Calculated properties

At the LAK on r2SCAN geometries level, BAs (F-43m) at 6.25% Ge occupancy of the B site (2.3×10²¹ Ge atoms per cm³) (neutral dopants on a regular lattice, r2SCAN cell of the dopant-free crystal, SOC off) (remark: not checked against measurements) shows a Fermi energy measured from the bottom of the conduction band for rigid filling of the undoped host bands with as many electrons of 0.436 eV and a density of states at the Fermi energy for a rigid-band model of the pristine host with equal electron density of 9.3e+21 per eV per cm³.
According to r²SCAN, Lu-substituted ZnO (P63mc, Zn-site dopant fraction 1.39%, dopant density 5.9×10²⁰ cm⁻³) (neutral dopants on a regular lattice, r2SCAN cell of the dopant-free crystal, SOC off) (remark: not checked against measurements) has a Fermi energy measured from the bottom of the conduction band for rigid filling of the undoped host bands with as many electrons of 0.869 eV and a density of states at the Fermi energy for a rigid-band model of the pristine host with equal electron density of 1.4e+21 per eV per cm³.
At the LAK on r2SCAN geometries level, La-substituted ZnO (P63mc, Zn-site dopant fraction 1.39%, dopant density 5.9×10²⁰ cm⁻³) (neutral dopants on a regular lattice, r2SCAN cell of the dopant-free crystal, SOC off) (remark: not checked against measurements) shows a Fermi energy measured from the bottom of the conduction band of 0.817 eV.
At the HSE06 on r2SCAN geometries level, H-doped Zn₂SnO₄ (P₄₁₂₂), 3.12% H_O, 1.5×10²¹ cm⁻³ (supercell with periodic neutral dopants, first shell 3 Zn and 1 Sn, lattice vectors of the undoped host (r2SCAN), local symmetry 1, scalar-relativistic (no SOC)) (remark: not checked against measurements) shows a Fermi energy measured from the bottom of the conduction band for rigid filling of the undoped host bands with as many electrons of 1.385 eV and a density of states at the Fermi energy for a rigid-band model of the pristine host with equal electron density of 2.2e+21 per eV per cm³.
According to r²SCAN, MgZnO2 (Pmc21) with Nb on 12.5% of the Mg sites (2.6×10²¹ cm⁻³) (ordered alloy, periodic array of neutral dopants, at the undoped r2SCAN lattice, no spin-orbit coupling) (remark: not checked against measurements) has a Fermi energy measured from the bottom of the conduction band for rigid filling of the undoped host bands with as many electrons of 1.563 eV and a density of states at the Fermi energy for a rigid-band model of the pristine host with equal electron density of 3.4e+21 per eV per cm³.
According to LAK on r2SCAN geometries, the P63mc phase of InN incorporating 2.0×10²¹ S atoms per cm³ in place of 6.25% of its N atoms (neutral dopants on a regular lattice, r2SCAN cell of the dopant-free crystal, SOC off) (remark: not checked against measurements) has a Fermi energy measured from the bottom of the conduction band in the dopant-free host with as many added electrons and a uniform neutralizing background of 2.031 eV.
At the TASK on r2SCAN geometries level, MgZnO2 (Pmc21) with Ta on 6.25% of the Mg sites (1.3×10²¹ cm⁻³) (ordered alloy, periodic array of neutral dopants, at the undoped r2SCAN lattice, site symmetry 1, no spin-orbit coupling) (remark: not checked against measurements; another form is close in energy, and other methods may prefer it) shows a Fermi energy measured from the bottom of the conduction band of 0.693 eV.
According to LAK on r2SCAN geometries, InGaZnO4 (R3m) with Nb on 4% of the Ga sites (4.9×10²⁰ cm⁻³) (crystal with Ga and Zn in separate layers, periodic array of neutral dopants, at the undoped r2SCAN lattice, site symmetry m, no spin-orbit coupling) (remark: not checked against measurements) has a Fermi energy measured from the bottom of the conduction band in the dopant-free host with as many added electrons and a uniform neutralizing background of 1.109 eV.